DFT results

formula  case  theory  remark  mean polar displacement of Nb along a [Å]  mean polar displacement of Nb along b [Å]  mean polar displacement of Nb along c [Å]
perovskite KNbO3  (001) film at -2% biaxial strain, space group P4mm, pseudocubic axes a ≤ b  LDA  not checked against measurements  0.000  0.000  0.183